Simulation summary

According to TASK, Li2SrPbAs2 (P-3m1) (on the lattice of Li2SrPbSb2) has a strong-absorption onset (α = 10 μm⁻¹) of 1.794 eV, a reflectance at 589 nm of 45.18 %, a n at 589 nm of 4.772, an optical constant k at λ = 589 nm of 1.227, a n at 193 nm of 1.322 and an optical constant k at λ = 193 nm of 1.341.
At the HSE06 level, YSeCl (F-43m, no. 216) shows a strong-absorption onset (α = 10 μm⁻¹) of 4.163 eV, a reflectance at 589 nm of 16.29 %, a n at 589 nm of 2.353, an optical constant k at λ = 589 nm of 0.000, a n at 193 nm of 2.175 and an optical constant k at λ = 193 nm of 1.697.
At the AK13 level, SrHgF4 (P4/mmm, no. 123) (same cell size and shape as CaHgF4) shows a strong-absorption onset (α = 10 μm⁻¹) of 5.257 eV, a reflectance at 589 nm of 4.953 %, a n at 589 nm of 1.573, an optical constant k at λ = 589 nm of 0.000, a n at 193 nm of 1.710 and an optical constant k at λ = 193 nm of 0.347.
According to HSE06, AlSb2O4Br (P4/mmm, no. 123) has a strong-absorption onset (α = 10 μm⁻¹) of 3.934 eV, a reflectance at 589 nm of 16.92 %, a n at 589 nm of 2.398, an optical constant k at λ = 589 nm of 0.000, a n at 193 nm of 2.730 and an optical constant k at λ = 193 nm of 1.891.
At the HSE06 level, MgSn2S2Se (I4/mmm) (on the lattice of MgPb2S2Se) shows a strong-absorption onset (α = 10 μm⁻¹) of 1.673 eV, a reflectance at 589 nm of 31.92 %, a n at 589 nm of 3.538, an optical constant k at λ = 589 nm of 0.438, a n at 193 nm of 1.575 and an optical constant k at λ = 193 nm of 1.628.
At the r2SCAN+rVV10 level, NaAuF2 (P63/mmc) shows a strong-absorption onset (α = 10 μm⁻¹) of 2.346 eV, a reflectance at 589 nm of 18.16 %, a n at 589 nm of 2.476, an optical constant k at λ = 589 nm of 0.142, a n at 193 nm of 1.500 and an optical constant k at λ = 193 nm of 0.745.
According to PBEsol, BeO (P42/mnm) has a strong-absorption onset (α = 10 μm⁻¹) of 7.820 eV, a reflectance at 589 nm of 7.507 %, a n at 589 nm of 1.755, an optical constant k at λ = 589 nm of 0.000, a n at 193 nm of 1.952 and an optical constant k at λ = 193 nm of 0.000. In experiments on BeO (hexagonal, P63mc), the refractive index is 1.719 (293 K).
According to PBEsol, KNaCs2Se2 (P4mm, no. 99) has a strong-absorption onset (α = 10 μm⁻¹) of 2.686 eV, a reflectance at 589 nm of 19.50 %, a n at 589 nm of 2.571, an optical constant k at λ = 589 nm of 0.155, a n at 193 nm of 1.190 and an optical constant k at λ = 193 nm of 1.069.